Task: estimate the DFT-r2SCAN result for Se substituting for Mg in akimotoite (MgSiO3) [R-3] (1 in 14) (remark: doubtful: a label or description may not fit the structure that was computed).
Answer: mean distance from the doped site to its 6 nearest neighbours 2.405 Å

Task: estimate the DFT-r2SCAN result for Pb substituting for Li (site 1 of 3) in Li5ReO6 [C2/m] (1 in 20) (remark: doubtful).
Answer: mean distance from the doped site to its 6 nearest neighbours 2.326 Å

Task: estimate the DFT-r2SCAN result for Sn replacing Ag (site 1 of 2) in Ag3PSe4 [Pmn21] (1 of 12 replaced).
Answer: mean distance from the doped site to its 6 nearest neighbours 3.003 Å and change in volume per atom 2.370 %

Task: estimate the DFT-PBEsol result for Ag substituting for Ca in a sheet of CaMgSbI (1 in 8) (remark: doubtful: a label or description may not fit the structure that was computed).
Answer: mean distance from the doped site to its 6 nearest neighbours 2.863 Å

Task: estimate the DFT-r2SCAN result for Mo replacing Ta in Ta2O5 [Cmmm] (12.5% Mo substitution) (remark: doubtful: the cells may differ in a second way, such as a distortion that only some of them made, so their differences needn't come from the stated change).
Answer: mean distance from the doped site to its 6 nearest neighbours 1.970 Å and change in volume per atom 0.072 %

Task: estimate the DFT-r2SCAN result for La replacing Hf in TiHf2GeO8 [P2/m] (1 of 4 replaced).
Answer: mean distance from the doped site to its 6 nearest neighbours 2.447 Å and change in volume per atom 8.405 %

Task: estimate the DFT-r2SCAN result for Ni replacing Fe (site 1 of 2) in Fe3O4 [Amm2] (1 of 18 replaced) (remark: doubtful: the cells may differ in a second way, such as a distortion that only some of them made, so their differences needn't come from the stated change).
Answer: mean distance from the doped site to its 6 nearest neighbours 2.133 Å

Q: What does r2SCAN+rVV10 give for Ti replacing Te (6-fold site) in Te4O9 [R-3] (1 of 8 replaced) (remark: doubtful: two programs disagree under rev-vdW-DF2)?
A: The mean distance from the doped site to its 6 nearest neighbours is 1.947 Å.

Task: estimate the DFT-r2SCAN result for Zn substituting for In in ScInS2 [R-3m] (1 in 7) (remark: doubtful: the cell's symmetry or starting geometry may have kept it from a lower structure).
Answer: mean distance from the doped site to its 6 nearest neighbours 3.069 Å

Q: What does DFT-r2SCAN give for Sb replacing W (site 2 of 3) in W3V2N5 [Cm] (1 of 9 replaced)?
A: The mean distance from the doped site to its 6 nearest neighbours is 2.720 Å and the change in volume per atom is 9.051 %.

Task: estimate the DFT-r2SCAN result for vanadium replacing Nb in NbPbF6 [Fm-3m] (1 of 4 replaced).
Answer: mean distance from the doped site to its 6 nearest neighbours 1.942 Å

Task: estimate the DFT-r2SCAN result for Bi substituting for Zr (site 1 of 2) in Zr3Ti5N8 [R-3m] (16.7% Bi).
Answer: mean distance from the doped site to its 6 nearest neighbours 2.958 Å and change in volume per atom 4.786 %

Q: What does r2SCAN+rVV10 give for Al substituting for Ge in GeSb4Se4 [P-3m1] (1 in 4) (remark: doubtful: the k-mesh, or the interpolation on it, may be too coarse)?
A: The mean distance from the doped site to its 6 nearest neighbours is 2.675 Å.

Q: What does DFT-r2SCAN give for Br replacing S (6-fold site) in La3NOS2 [C2/m] (1 of 8 replaced) (remark: doubtful: a label or description may not fit the structure that was computed)?
A: The mean distance from the doped site to its 6 nearest neighbours is 3.266 Å.

Q: What does DFT-r2SCAN give for Ga replacing Sn in a sheet of SnZrSe4 (16.7% Ga substitution) (remark: doubtful: the result may have an error that comes from the set-up or the analysis)?
A: The mean distance from the doped site to its 6 nearest neighbours is 2.717 Å.

Q: What does DFT-HSE06 give for Fe substituting for V in TiVO4 [Pca21] (1 in 8)?
A: The mean distance from the doped site to its 6 nearest neighbours is 1.996 Å.

Task: estimate the DFT-r2SCAN result for Ge substituting for Sn (site 4 of 5) in AuCu6Sn5 [Pm] (1 in 10).
Answer: mean distance from the doped site to its 6 nearest neighbours 2.522 Å and change in volume per atom -3.592 %

Task: estimate the DFT-r2SCAN result for Ge replacing C (next to 3 Nb and 3 V) in VNb4TaC3 [P3m1] (1 of 12 replaced) (remark: doubtful: a label or description may not fit the structure that was computed).
Answer: mean distance from the doped site to its 6 nearest neighbours 2.504 Å

Task: estimate the r2SCAN+rVV10 result for Ga replacing Hg in HgGeTe [P3m1] (11.1% Ga substitution) (remark: doubtful: the k-mesh, or the interpolation on it, may be too coarse).
Answer: mean distance from the doped site to its 6 nearest neighbours 2.999 Å

Task: estimate the DFT-r2SCAN result for Bi substituting for S (next to 4 Ag and 2 Y) in CaYAgS3 [C2/m] (1 in 18).
Answer: mean distance from the doped site to its 6 nearest neighbours 2.968 Å and change in volume per atom 1.225 %

Task: estimate the DFT-r2SCAN result for Ta replacing Hf in tetragonal HfSrO3 (25% Ta substitution) (remark: doubtful).
Answer: mean distance from the doped site to its 6 nearest neighbours 2.018 Å

Q: What does DFT-r2SCAN give for Mg replacing Sr in Ru2SrO6 [P-31m] (12.5% Mg substitution) (remark: doubtful: the result may have an error that comes from the set-up or the analysis)?
A: The mean distance from the doped site to its 6 nearest neighbours is 2.353 Å.

Task: estimate the DFT-r2SCAN result for Au replacing Pt in pyrite-type PtN2 (1 of 8 replaced) (remark: doubtful).
Answer: mean distance from the doped site to its 6 nearest neighbours 2.161 Å and change in volume per atom 1.982 %

Q: What does DFT-r2SCAN give for Ta replacing In in thortveitite-type In2Ge2O7 [C2/m] (16.7% Ta substitution)?
A: The mean distance from the doped site to its 6 nearest neighbours is 1.998 Å and the change in volume per atom is 1.871 %.